Relaxed structures from a DFT study of Cl at the coincidence interface of Ru(0001) with N-terminated WC-type TaN(0001)

They can include metastable forms and reference structures, such as a clean host or a free molecule. Learned potentials proposed many of the starting structures, and made any amorphous part.

A slab (N52Ru96Ta39), relaxed in r2SCAN with the first 42 atoms held:
187
Lattice="10.8172 0 0 -5.4086 9.368 0 0 0 33.39" pbc="T T F"
Ta 4.583 0.255 13.347
Ta -0.413 1.661 13.347
Ta 8.302 3.828 13.335
Ta 3.303 5.285 13.347
Ta 6.23 6.021 13.335
Ta -1.652 6.719 13.335
Ta 7.492 0.954 13.354
Ta 2.491 2.4 13.387
Ta 5.381 3.136 13.359
Ta 0.409 4.535 13.359
Ta 1.243 7.454 13.354
Ta 4.147 8.16 13.354
Ta -3.725 8.898 13.359
N -2.918 5.523 14.436
N 7.064 2.662 14.49
N -0.89 3.343 14.483
N 4.998 4.857 14.483
N -0.022 6.229 14.49
N 5.84 7.677 14.49
N -2.044 8.369 14.483
N 9.161 0.468 14.593
N 1.214 1.15 14.598
N 4.213 1.919 14.598
N 2.047 4.132 14.598
N 2.891 6.958 14.593
N 0.83 9.143 14.593
Ru 2.39 0.808 16.337
Ru 5.179 0.779 16.27
Ru 7.926 0.835 16.33
Ru -0.256 0.883 16.27
Ru 3.921 3.108 16.337
Ru 1.163 3.284 16.337
Ru 2.551 5.538 16.27
Ru 3.827 7.844 16.33
Ru 1.129 7.889 16.33
Ru 6.608 3.131 16.376
Ru -1.511 3.24 16.385
Ru 5.219 5.446 16.385
Ru -2.918 5.523 16.42
Ru -0.2 5.601 16.376
Ru -4.344 7.837 16.376
Ru -1.644 7.882 16.385
Ta 1.242 7.44 5.734
N -0.019 6.201 6.346
N 2.941 6.968 6.355
N 0.8 9.149 6.356
N 9.083 0.407 6.514
N 4.157 1.889 6.548
N 7.046 2.559 6.539
N -0.826 3.376 6.537
N 2.041 4.169 6.521
N 4.927 4.857 6.54
N -2.844 5.543 6.532
N 5.791 7.694 6.539
N -1.994 8.384 6.511
N 1.24 1.195 6.56
Ta -0.467 1.647 7.507
Ta 2.482 2.457 7.521
Ta 5.385 3.193 7.541
Ta 8.253 3.793 7.532
Ta 6.304 5.978 7.532
Ta -1.629 6.705 7.546
Ta -3.695 8.861 7.507
Ta 4.592 0.277 7.564
Ta 7.445 0.929 7.556
Ta 0.361 4.555 7.56
Ta 3.315 5.322 7.56
Ta 4.177 8.124 7.56
N 9.167 0.481 9.09
N 1.248 1.202 9.118
N 4.136 1.94 9.116
N 7.074 2.662 9.118
N -0.841 3.334 9.105
N 2.07 4.059 9.1
N 4.997 4.779 9.12
N -2.946 5.519 9.111
N -0.104 6.142 9.083
N 3.041 6.926 9.089
N 5.841 7.694 9.105
N -2.098 8.424 9.088
N 0.793 9.263 9.09
Ta 1.242 7.444 10.331
Ta 4.576 0.255 10.473
Ta 7.478 0.965 10.472
Ta -0.415 1.672 10.477
Ta 2.485 2.398 10.495
Ta 5.396 3.127 10.488
Ta 8.312 3.834 10.475
Ta 0.397 4.555 10.472
Ta 3.327 5.284 10.473
Ta 6.239 6.005 10.475
Ta -1.671 6.716 10.46
Ta 4.164 8.155 10.472
Ta -3.746 8.893 10.477
N 0.006 6.254 11.849
N 9.152 0.467 11.9
N 1.252 1.197 11.902
N 4.149 1.929 11.905
N 7.065 2.634 11.88
N -0.834 3.341 11.875
N 2.065 4.075 11.906
N 4.969 4.813 11.877
N -2.914 5.523 11.857
N 2.886 6.968 11.872
N 5.818 7.689 11.879
N -2.071 8.416 11.875
N 0.833 9.125 11.873
Ru 1.136 1.635 18.403
Ru 3.83 1.611 18.403
Ru 6.527 1.604 18.411
Ru 9.247 1.621 18.406
Ru -0.201 3.958 18.439
Ru 2.504 3.956 18.403
Ru 5.185 3.953 18.439
Ru 1.161 6.295 18.412
Ru 3.845 6.306 18.406
Ru -0.213 8.643 18.407
Ru 2.49 8.646 18.39
Ru -2.922 8.659 18.439
Ru 5.191 8.67 18.411
Ru 7.892 3.961 18.452
Ru -1.562 6.298 18.452
Ru 6.549 6.31 18.452
Ru -0.216 0.848 20.541
Ru 5.187 0.832 20.542
Ru 7.896 0.84 20.529
Ru 2.499 5.519 20.542
Ru 1.138 7.861 20.53
Ru 3.845 7.866 20.53
Ru 2.481 0.842 20.565
Ru -1.567 3.186 20.558
Ru 1.145 3.186 20.566
Ru 3.843 3.171 20.565
Ru 6.55 3.175 20.559
Ru -2.918 5.523 20.572
Ru -0.211 5.528 20.559
Ru 5.199 5.52 20.559
Ru -4.277 7.865 20.559
Ru -1.571 7.861 20.558
Ru 1.135 1.619 22.712
Ru 3.842 1.619 22.712
Ru 6.546 1.617 22.706
Ru 9.248 1.616 22.702
Ru -0.215 3.961 22.706
Ru 2.489 3.964 22.712
Ru 5.192 3.961 22.706
Ru 7.897 3.96 22.71
Ru -1.565 6.305 22.711
Ru 1.139 6.307 22.706
Ru 3.838 6.307 22.702
Ru 6.543 6.306 22.71
Ru -2.92 8.648 22.706
Ru -0.212 8.648 22.703
Ru 2.489 8.646 22.693
Ru 5.19 8.647 22.706
Ru -0.218 0.839 24.835
Ru 2.487 0.84 24.841
Ru 5.192 0.839 24.835
Ru 7.896 0.838 24.835
Ru -1.568 3.18 24.838
Ru 1.135 3.181 24.84
Ru 3.839 3.181 24.84
Ru 6.542 3.18 24.839
Ru -2.922 5.523 24.841
Ru -0.215 5.523 24.839
Ru 2.487 5.524 24.835
Ru 5.189 5.522 24.838
Ru -4.275 7.867 24.839
Ru -1.569 7.867 24.838
Ru 1.136 7.867 24.835
Ru 3.838 7.865 24.835
Ru 1.137 1.621 26.887
Ru 3.839 1.621 26.887
Ru 6.547 1.618 26.884
Ru 9.249 1.619 26.884
Ru -0.215 3.963 26.883
Ru 2.488 3.961 26.887
Ru 5.191 3.96 26.883
Ru 7.897 3.96 26.881
Ru -1.567 6.306 26.882
Ru 1.137 6.307 26.884
Ru 3.84 6.305 26.884
Ru 6.543 6.304 26.881
Ru -2.923 8.648 26.884
Ru -0.216 8.647 26.884
Ru 2.488 8.646 26.882
Ru 5.19 8.646 26.884

A slab (ClN52Ru96Ta39), relaxed in r2SCAN with the first 42 atoms held:
188
Lattice="10.8172 0 0 -5.4086 9.368 0 0 0 33.39" pbc="T T F"
Ta 4.583 0.255 13.347
Ta -0.413 1.661 13.347
Ta 8.302 3.828 13.335
Ta 3.303 5.285 13.347
Ta 6.23 6.021 13.335
Ta -1.652 6.719 13.335
Ta 7.492 0.954 13.354
Ta 2.491 2.4 13.387
Ta 5.381 3.136 13.359
Ta 0.409 4.535 13.359
Ta 1.243 7.454 13.354
Ta 4.147 8.16 13.354
Ta -3.725 8.898 13.359
N -2.918 5.523 14.436
N 7.064 2.662 14.49
N -0.89 3.343 14.483
N 4.998 4.857 14.483
N -0.022 6.229 14.49
N 5.84 7.677 14.49
N -2.044 8.369 14.483
N 9.161 0.468 14.593
N 1.214 1.15 14.598
N 4.213 1.919 14.598
N 2.047 4.132 14.598
N 2.891 6.958 14.593
N 0.83 9.143 14.593
Ru 2.39 0.808 16.337
Ru 5.179 0.779 16.27
Ru 7.926 0.835 16.33
Ru -0.256 0.883 16.27
Ru 3.921 3.108 16.337
Ru 1.163 3.284 16.337
Ru 2.551 5.538 16.27
Ru 3.827 7.844 16.33
Ru 1.129 7.889 16.33
Ru 6.608 3.131 16.376
Ru -1.511 3.24 16.385
Ru 5.219 5.446 16.385
Ru -2.918 5.523 16.42
Ru -0.2 5.601 16.376
Ru -4.344 7.837 16.376
Ru -1.644 7.882 16.385
N 9.145 0.488 6.51
N 1.24 1.208 6.515
N 4.154 1.928 6.515
N 7.065 2.648 6.507
N -0.841 3.37 6.507
N 2.074 4.09 6.515
N 4.987 4.812 6.507
N -2.919 5.531 6.499
N -0.006 6.25 6.507
N 2.907 6.973 6.51
N 5.818 7.695 6.507
N -2.087 8.412 6.507
N 0.825 9.133 6.51
Ta 4.567 0.24 7.512
Ta 7.479 0.962 7.509
Ta -0.422 1.685 7.512
Ta 2.49 2.402 7.522
Ta 5.399 3.123 7.512
Ta 8.312 3.844 7.501
Ta 0.411 4.561 7.512
Ta 3.324 5.283 7.512
Ta 6.235 6.007 7.501
Ta -1.67 6.725 7.501
Ta 1.243 7.444 7.509
Ta 4.155 8.17 7.509
Ta -3.749 8.891 7.511
N 9.148 0.476 9.092
N 1.248 1.2 9.1
N 4.152 1.922 9.1
N 7.063 2.636 9.089
N -0.834 3.356 9.09
N 2.074 4.076 9.1
N 4.981 4.8 9.09
N -2.918 5.522 9.081
N 0 6.241 9.089
N 2.905 6.964 9.092
N 5.819 7.689 9.089
N -2.083 8.41 9.09
N 0.828 9.126 9.092
Ta 4.573 0.242 10.469
Ta 7.484 0.958 10.468
Ta -0.419 1.676 10.469
Ta 2.491 2.4 10.486
Ta 5.4 3.123 10.469
Ta 8.315 3.838 10.456
Ta 0.411 4.558 10.469
Ta 3.319 5.282 10.469
Ta 6.233 6.005 10.456
Ta -1.667 6.724 10.456
Ta 1.243 7.445 10.468
Ta 4.155 8.164 10.468
Ta -3.746 8.887 10.469
N -2.918 5.522 11.846
N 9.152 0.469 11.89
N 1.253 1.197 11.896
N 4.152 1.93 11.896
N 7.067 2.638 11.869
N -0.836 3.344 11.866
N 2.067 4.074 11.896
N 4.972 4.809 11.866
N -0.003 6.245 11.869
N 2.897 6.965 11.89
N 5.817 7.686 11.869
N -2.072 8.415 11.866
N 0.832 9.134 11.89
Ru 1.137 1.635 18.403
Ru 3.831 1.611 18.403
Ru 6.527 1.605 18.41
Ru 9.249 1.621 18.407
Ru -0.2 3.957 18.439
Ru 2.505 3.955 18.403
Ru 5.185 3.952 18.439
Ru 1.163 6.295 18.41
Ru 3.846 6.306 18.406
Ru -0.212 8.642 18.406
Ru 2.491 8.645 18.389
Ru -2.921 8.659 18.439
Ru 5.191 8.669 18.412
Ru 7.892 3.961 18.453
Ru -1.562 6.298 18.452
Ru 6.55 6.31 18.452
Ru 5.188 0.831 20.541
Ru 7.898 0.84 20.529
Ru -0.214 0.851 20.542
Ru 2.5 5.518 20.541
Ru 1.138 7.861 20.529
Ru 3.846 7.866 20.529
Ru 2.482 0.842 20.565
Ru -1.564 3.185 20.558
Ru 1.144 3.183 20.566
Ru 3.844 3.171 20.565
Ru 6.551 3.175 20.558
Ru -2.917 5.522 20.572
Ru -0.21 5.527 20.559
Ru 5.201 5.52 20.556
Ru -4.276 7.864 20.559
Ru -1.569 7.861 20.557
Ru 1.138 1.618 22.722
Ru 3.841 1.619 22.708
Ru 6.55 1.617 22.701
Ru 9.248 1.615 22.711
Ru -0.213 3.963 22.714
Ru 2.488 3.963 22.714
Ru 5.194 3.959 22.702
Ru 7.9 3.959 22.712
Ru -1.562 6.303 22.706
Ru 1.14 6.304 22.702
Ru 3.838 6.308 22.698
Ru 6.546 6.307 22.706
Ru -2.919 8.65 22.701
Ru -0.21 8.648 22.702
Ru 2.491 8.648 22.688
Ru 5.191 8.649 22.708
Ru -0.217 0.831 24.836
Ru 2.498 0.834 24.845
Ru 5.194 0.844 24.837
Ru 7.889 0.832 24.839
Ru -1.573 3.184 24.838
Ru 1.145 3.186 24.842
Ru 3.839 3.179 24.838
Ru 6.547 3.178 24.836
Ru -2.917 5.523 24.838
Ru -0.214 5.533 24.844
Ru 2.487 5.523 24.832
Ru 5.191 5.522 24.831
Ru -4.271 7.869 24.837
Ru -1.572 7.864 24.841
Ru 1.144 7.863 24.837
Ru 3.839 7.868 24.833
Ru 1.137 1.623 26.899
Ru 3.858 1.623 26.885
Ru 6.531 1.619 26.882
Ru 9.252 1.62 26.896
Ru -0.211 3.96 26.895
Ru 2.525 3.981 26.881
Ru 5.194 3.96 26.88
Ru 7.866 3.979 26.875
Ru -1.575 6.321 26.88
Ru 1.149 6.321 26.882
Ru 3.842 6.305 26.882
Ru 6.544 6.304 26.878
Ru -2.912 8.632 26.882
Ru -0.214 8.646 26.879
Ru 2.483 8.63 26.88
Ru 5.192 8.606 26.878
Cl -0.22 2.4 28.831

A slab (ClN52Ru95Ta39), relaxed in r2SCAN with the first 42 atoms held:
187
Lattice="10.8172 0 0 -5.4086 9.368 0 0 0 33.39" pbc="T T F"
Ta 4.583 0.255 13.347
Ta -0.413 1.661 13.347
Ta 8.302 3.828 13.335
Ta 3.303 5.285 13.347
Ta 6.23 6.021 13.335
Ta -1.652 6.719 13.335
Ta 7.492 0.954 13.354
Ta 2.491 2.4 13.387
Ta 5.381 3.136 13.359
Ta 0.409 4.535 13.359
Ta 1.243 7.454 13.354
Ta 4.147 8.16 13.354
Ta -3.725 8.898 13.359
N -2.918 5.523 14.436
N 7.064 2.662 14.49
N -0.89 3.343 14.483
N 4.998 4.857 14.483
N -0.022 6.229 14.49
N 5.84 7.677 14.49
N -2.044 8.369 14.483
N 9.161 0.468 14.593
N 1.214 1.15 14.598
N 4.213 1.919 14.598
N 2.047 4.132 14.598
N 2.891 6.958 14.593
N 0.83 9.143 14.593
Ru 2.39 0.808 16.337
Ru 5.179 0.779 16.27
Ru 7.926 0.835 16.33
Ru -0.256 0.883 16.27
Ru 3.921 3.108 16.337
Ru 1.163 3.284 16.337
Ru 2.551 5.538 16.27
Ru 3.827 7.844 16.33
Ru 1.129 7.889 16.33
Ru 6.608 3.131 16.376
Ru -1.511 3.24 16.385
Ru 5.219 5.446 16.385
Ru -2.918 5.523 16.42
Ru -0.2 5.601 16.376
Ru -4.344 7.837 16.376
Ru -1.644 7.882 16.385
N 9.145 0.488 6.51
N 1.241 1.208 6.515
N 4.154 1.928 6.515
N 7.065 2.648 6.507
N -0.841 3.37 6.507
N 2.074 4.09 6.515
N 4.987 4.812 6.507
N -2.919 5.531 6.499
N -0.006 6.25 6.507
N 2.907 6.973 6.51
N 5.818 7.695 6.507
N -2.087 8.412 6.507
N 0.825 9.133 6.51
Ta 4.567 0.24 7.512
Ta 7.479 0.961 7.509
Ta -0.422 1.685 7.512
Ta 2.49 2.402 7.522
Ta 5.399 3.123 7.512
Ta 8.312 3.844 7.501
Ta 0.411 4.561 7.512
Ta 3.324 5.283 7.512
Ta 6.235 6.007 7.501
Ta -1.67 6.725 7.501
Ta 1.243 7.444 7.509
Ta 4.155 8.17 7.509
Ta -3.749 8.891 7.512
N 9.148 0.476 9.092
N 1.248 1.2 9.1
N 4.152 1.922 9.1
N 7.064 2.636 9.089
N -0.834 3.356 9.09
N 2.074 4.076 9.1
N 4.981 4.8 9.09
N -2.918 5.522 9.081
N 0 6.241 9.089
N 2.905 6.964 9.092
N 5.819 7.689 9.089
N -2.083 8.41 9.09
N 0.829 9.126 9.092
Ta 4.573 0.242 10.469
Ta 7.484 0.958 10.468
Ta -0.419 1.676 10.469
Ta 2.491 2.4 10.486
Ta 5.4 3.123 10.469
Ta 8.315 3.838 10.456
Ta 0.411 4.558 10.469
Ta 3.319 5.282 10.469
Ta 6.233 6.005 10.456
Ta -1.667 6.724 10.456
Ta 1.243 7.445 10.468
Ta 4.155 8.164 10.467
Ta -3.746 8.887 10.469
N -2.918 5.523 11.846
N 9.152 0.469 11.89
N 1.253 1.196 11.896
N 4.152 1.93 11.896
N 7.067 2.638 11.869
N -0.836 3.344 11.866
N 2.068 4.074 11.896
N 4.972 4.809 11.866
N -0.003 6.245 11.869
N 2.897 6.965 11.89
N 5.817 7.686 11.869
N -2.072 8.415 11.866
N 0.832 9.134 11.89
Ru 1.136 1.635 18.4
Ru 3.831 1.612 18.403
Ru 6.528 1.603 18.409
Ru 9.246 1.62 18.405
Ru -0.201 3.96 18.438
Ru 2.503 3.957 18.403
Ru 5.185 3.954 18.438
Ru 1.16 6.295 18.413
Ru 3.848 6.305 18.408
Ru -0.214 8.643 18.405
Ru 2.49 8.647 18.391
Ru -2.922 8.659 18.439
Ru 5.189 8.669 18.411
Ru 7.891 3.961 18.461
Ru -1.562 6.298 18.451
Ru 6.547 6.309 18.451
Ru -0.218 0.847 20.54
Ru 5.187 0.831 20.54
Ru 7.896 0.842 20.542
Ru 2.498 5.52 20.542
Ru 1.136 7.862 20.528
Ru 3.843 7.867 20.53
Ru 2.482 0.842 20.561
Ru -1.566 3.186 20.552
Ru 1.146 3.188 20.563
Ru 3.842 3.174 20.562
Ru 6.55 3.177 20.558
Ru -2.918 5.521 20.571
Ru -0.211 5.528 20.572
Ru 5.201 5.52 20.573
Ru -4.28 7.864 20.557
Ru -1.571 7.861 20.557
Ru 1.13 1.623 22.697
Ru 3.843 1.622 22.705
Ru 6.542 1.627 22.706
Ru 9.248 1.621 22.705
Ru -0.218 3.961 22.706
Ru 2.484 3.965 22.708
Ru 5.2 3.957 22.705
Ru 7.895 3.962 22.722
Ru -1.575 6.304 22.711
Ru 1.134 6.307 22.711
Ru 3.84 6.307 22.702
Ru 6.552 6.302 22.711
Ru -2.921 8.646 22.7
Ru -0.211 8.648 22.694
Ru 2.486 8.652 22.698
Ru 5.187 8.651 22.701
Ru -0.217 0.829 24.828
Ru 2.484 0.842 24.817
Ru 5.179 0.833 24.831
Ru 7.899 0.842 24.843
Ru -1.588 3.194 24.821
Ru 1.145 3.188 24.833
Ru 3.829 3.18 24.837
Ru -0.217 5.519 24.847
Ru 2.489 5.53 24.826
Ru 5.196 5.52 24.84
Ru -4.279 7.877 24.836
Ru -1.569 7.883 24.834
Ru 1.139 7.866 24.83
Ru 3.834 7.863 24.826
Ru 6.581 3.201 24.851
Ru -2.921 5.477 24.855
Ru 1.177 1.599 26.861
Ru 3.827 1.617 26.875
Ru 6.496 1.599 26.86
Ru 9.244 1.571 26.902
Ru 5.15 3.937 26.86
Ru -0.176 3.992 26.901
Ru 2.48 3.973 26.872
Ru 1.151 6.31 26.883
Ru 3.829 6.31 26.885
Ru -1.575 6.362 26.859
Ru 6.546 6.351 26.858
Ru -0.216 8.649 26.868
Ru 2.492 8.636 26.881
Ru 5.177 8.648 26.869
Ru -2.926 8.662 26.871
Cl -1.475 3.131 28.705

A slab (ClN52Ru96Ta39), relaxed in r2SCAN with the first 42 atoms held:
188
Lattice="10.8172 0 0 -5.4086 9.368 0 0 0 33.39" pbc="T T F"
Ta 4.583 0.255 13.347
Ta -0.413 1.661 13.347
Ta 8.302 3.828 13.335
Ta 3.303 5.285 13.347
Ta 6.23 6.021 13.335
Ta -1.652 6.719 13.335
Ta 7.492 0.954 13.354
Ta 2.491 2.4 13.387
Ta 5.381 3.136 13.359
Ta 0.409 4.535 13.359
Ta 1.243 7.454 13.354
Ta 4.147 8.16 13.354
Ta -3.725 8.898 13.359
N -2.918 5.523 14.436
N 7.064 2.662 14.49
N -0.89 3.343 14.483
N 4.998 4.857 14.483
N -0.022 6.229 14.49
N 5.84 7.677 14.49
N -2.044 8.369 14.483
N 9.161 0.468 14.593
N 1.214 1.15 14.598
N 4.213 1.919 14.598
N 2.047 4.132 14.598
N 2.891 6.958 14.593
N 0.83 9.143 14.593
Ru 2.39 0.808 16.337
Ru 5.179 0.779 16.27
Ru 7.926 0.835 16.33
Ru -0.256 0.883 16.27
Ru 3.921 3.108 16.337
Ru 1.163 3.284 16.337
Ru 2.551 5.538 16.27
Ru 3.827 7.844 16.33
Ru 1.129 7.889 16.33
Ru 6.608 3.131 16.376
Ru -1.511 3.24 16.385
Ru 5.219 5.446 16.385
Ru -2.918 5.523 16.42
Ru -0.2 5.601 16.376
Ru -4.344 7.837 16.376
Ru -1.644 7.882 16.385
N 9.145 0.488 6.51
N 1.241 1.208 6.515
N 4.154 1.928 6.515
N 7.064 2.648 6.507
N -0.841 3.369 6.507
N 2.074 4.09 6.515
N 4.987 4.812 6.507
N -2.919 5.531 6.499
N -0.006 6.25 6.507
N 2.907 6.973 6.511
N 5.818 7.695 6.507
N -2.087 8.412 6.507
N 0.825 9.133 6.51
Ta 4.567 0.24 7.512
Ta 7.479 0.962 7.509
Ta -0.422 1.685 7.512
Ta 2.49 2.402 7.523
Ta 5.399 3.123 7.512
Ta 8.312 3.844 7.501
Ta 0.411 4.561 7.512
Ta 3.324 5.283 7.512
Ta 6.235 6.008 7.501
Ta -1.67 6.725 7.501
Ta 1.243 7.444 7.509
Ta 4.155 8.17 7.509
Ta -3.749 8.891 7.512
N 9.148 0.476 9.092
N 1.248 1.2 9.1
N 4.152 1.922 9.1
N 7.063 2.636 9.089
N -0.833 3.356 9.09
N 2.074 4.076 9.1
N 4.981 4.8 9.09
N -2.918 5.522 9.081
N 0 6.241 9.089
N 2.905 6.964 9.092
N 5.819 7.689 9.089
N -2.083 8.41 9.09
N 0.828 9.126 9.092
Ta 4.573 0.242 10.469
Ta 7.484 0.959 10.468
Ta -0.419 1.676 10.469
Ta 2.491 2.4 10.486
Ta 5.4 3.123 10.469
Ta 8.315 3.838 10.456
Ta 0.411 4.558 10.469
Ta 3.319 5.282 10.469
Ta 6.233 6.005 10.456
Ta -1.667 6.724 10.456
Ta 1.242 7.445 10.468
Ta 4.155 8.164 10.467
Ta -3.746 8.887 10.469
N -2.918 5.523 11.846
N 9.152 0.469 11.89
N 1.253 1.197 11.896
N 4.152 1.93 11.896
N 7.067 2.638 11.869
N -0.836 3.344 11.866
N 2.068 4.074 11.896
N 4.972 4.809 11.866
N -0.003 6.244 11.869
N 2.897 6.965 11.89
N 5.817 7.686 11.869
N -2.072 8.415 11.866
N 0.832 9.134 11.89
Ru 1.137 1.635 18.403
Ru 3.831 1.611 18.404
Ru 6.527 1.604 18.411
Ru 9.248 1.62 18.406
Ru -0.201 3.958 18.439
Ru 2.504 3.955 18.405
Ru 5.184 3.953 18.439
Ru 1.162 6.293 18.412
Ru 3.846 6.306 18.406
Ru -0.214 8.642 18.405
Ru 2.49 8.645 18.39
Ru -2.921 8.659 18.439
Ru 5.191 8.67 18.41
Ru 7.893 3.961 18.451
Ru -1.561 6.298 18.452
Ru 6.549 6.309 18.452
Ru -0.216 0.849 20.541
Ru 5.188 0.833 20.542
Ru 7.896 0.839 20.522
Ru 2.5 5.518 20.541
Ru 1.14 7.859 20.53
Ru 3.844 7.865 20.53
Ru 2.482 0.841 20.564
Ru -1.565 3.183 20.558
Ru 1.145 3.184 20.565
Ru 3.844 3.17 20.565
Ru 6.549 3.173 20.559
Ru -2.918 5.522 20.571
Ru -0.21 5.527 20.559
Ru 5.199 5.519 20.558
Ru -4.276 7.864 20.558
Ru -1.57 7.86 20.558
Ru 1.133 1.617 22.714
Ru 3.846 1.617 22.714
Ru 6.547 1.616 22.711
Ru 9.25 1.615 22.708
Ru -0.215 3.958 22.708
Ru 2.49 3.962 22.71
Ru 5.196 3.958 22.708
Ru 7.897 3.958 22.704
Ru -1.564 6.304 22.706
Ru 1.14 6.308 22.708
Ru 3.838 6.309 22.704
Ru 6.545 6.305 22.706
Ru -2.919 8.646 22.701
Ru -0.211 8.647 22.695
Ru 2.49 8.644 22.698
Ru 5.19 8.646 22.699
Ru -0.213 0.84 24.841
Ru 2.488 0.84 24.841
Ru 5.191 0.84 24.841
Ru 7.897 0.836 24.816
Ru -1.562 3.181 24.843
Ru 1.138 3.18 24.837
Ru 3.838 3.18 24.837
Ru 6.54 3.179 24.844
Ru -2.92 5.522 24.839
Ru -0.214 5.521 24.839
Ru 2.488 5.521 24.831
Ru 5.189 5.52 24.838
Ru -4.274 7.865 24.837
Ru -1.568 7.865 24.836
Ru 1.137 7.86 24.84
Ru 3.838 7.859 24.84
Ru 1.15 1.622 26.885
Ru 3.827 1.623 26.884
Ru 6.537 1.622 26.904
Ru 9.258 1.623 26.903
Ru -0.204 3.971 26.881
Ru 2.488 3.96 26.89
Ru 5.183 3.968 26.881
Ru 7.896 3.999 26.871
Ru -1.564 6.303 26.878
Ru 1.134 6.293 26.881
Ru 3.844 6.289 26.881
Ru 6.542 6.301 26.877
Ru -2.921 8.649 26.88
Ru -0.25 8.624 26.873
Ru 2.489 8.633 26.9
Ru 5.227 8.624 26.873
Cl 7.901 0.831 28.816
